Simulation summary

CdHg4SSe4 (Imm2), (010) surface, 4.3 Å film by r²SCAN+D4 -> surface energy σ 0.27 J m⁻²
triclinic VNICl$_3$ (P-1), 2D sheet, 2 layers by HSE06+D3 -> electron affinity (EA) 4.84 eV
rhombohedral Ga$_6$AlAsSb$_6$ (R3m), Sb$_{\mathrm{Ga}}^{0}$ (site 2 of 6), 42-atom cell by HSE06 hybrid DFT -> mean density of states in a window of roughly ±0.4 eV centred on E$_F$ 0.068 states/eV per atom
rhombohedral Ti$_2$InN (R3m), (11-20) face, 4.6 Å film by HSE06 hybrid DFT -> mean density of states in a window of roughly ±0.2 eV centred on E$_F$ 0.267 states/eV per atom
tetragonal TlCdF$_2$Br (P4mm) by r²SCAN+rVV10 -> calculated lowest direct bandgap 3.536 eV
BaMo6Te6 (P-6) by PBE0 (remark: doubtful: the k-mesh, or the interpolation on it, may be too coarse) -> calculated widest band gap in the vicinity of the Fermi level 0.457 eV, calculated energy separation between the highest filled and lowest empty states 0.457 eV
tetragonal ZrIrRhIn (I-4m2) by vdW-DF3-opt1 -> mean density of states in a window of roughly ±0.4 eV centred on E$_F$ 0.331 states/eV per atom
orthorhombic CdHg$_3$Zn$_4$Te$_8$ (Pmm2), Vac$_{\mathrm{Zn}}^{0}$ (site 1 of 3), 32-atom cell by HSE06 hybrid DFT -> calculated widest band gap in the vicinity of the Fermi level 1.015 eV, calculated energy separation between the highest filled and lowest empty states 0.000 eV